Simulation summary

According to r2SCAN+rVV10, the band of the Ti-O stretch of OH bonded to two Sr and Ti (mixed with the symmetric Sr-O stretch of OH bonded to two Sr and Ti; skeletal bend at OH bonded to two Sr and Ti; 3 modes per cell) on hydroxylated tetragonal SrTiO3(001), SrO-ended, with 3.3 OH that bridge two Sr and 3.3 lattice OH per nm² (supercell cross-section 1.2 nm²) (remark: the real surface's full reconstruction is left out; less sure, as it couples to atoms that were held) has a share of the named motion in the band of 45 %.
According to r2SCAN+rVV10, the band of the wag of NH2 bonded to N and Rh (mixed with the bend of NH bonded to N and two Rh; one mode per cell) at the reacting site after the step N2H4 → NHNH2* + H* (N2H4 dissociates at a bond to H) on bare (111)-oriented Rh (supercell cross-section 1.0 nm²) (remark: the product may have lower forms) has a share of the named motion in the band of 70 %.
At the r2SCAN+rVV10 level, the band of the bend of CH bonded to two C and Ru (mixed with the C-C stretch of CH bonded to two C and Ru; the 2nd highest in wavenumber of 7 such; 2 modes per cell) at the reacting site after the step C5H5* → C5H4* + H* (earlier: Cp is adsorbed alone) on bare (0001)-oriented Ru (supercell cross-section 1.0 nm²) (remark: the product may have lower forms) shows a share of the named motion in the band of 61 %.
At the r2SCAN+rVV10 level, the band of the umbrella of CH3 bonded to C (mixed with the wag of CH2 bonded to C and N; 2 modes per cell) at the reacting site after the step O-H* + SiMe3(NEt2) → O-SiMe2(NEt2)* + CH4 on amorphous SiO2 with 4.1 OH per nm² (1.5 nm² cell) (remark: one small patch, and a learned potential made the glass; the product may have lower forms) shows a share of the named motion in the band of 58 %.